DFT results

Within r2SCAN meta-GGA, the (010) face of monoclinic cobalt monogermanide in C2/m (nonmagnetic calculation) is found to have a surface energy of 1.78 J/m².